At the DFT-HSE06 level, Er replacing As in alpha-diarsenic triselenide (4e site, 3-fold Se coordination, ⟨d⟩ = 2.42 Å) (remark: this charge state isn't settled) shows a distance from the Er atom to its nearest neighbour, Se (charge +2) of 2.78 Å, a displacement of the Er atom from the lattice site (charge +2) of 1.25 Å, a distance from the Er atom to its nearest neighbour, Se (charge 0) of 2.74 Å, a displacement of the Er atom from the lattice site (charge 0) of 0.70 Å, a distance from the Er atom to its nearest neighbour, Se (charge -2) of 2.79 Å and a displacement of the Er atom from the lattice site (charge -2) of 0.71 Å.

According to DD-RSH-CAM, Er replacing Mg in cubic MgZn<sub>7</sub>Se<sub>8</sub> (F-43m, No. 216) (ordered alloy) has a distance from the Er atom to its nearest neighbour, Se (charge +1) of 2.66 Å and a displacement of the Er atom from the lattice site (charge +1) of 0.03 Å.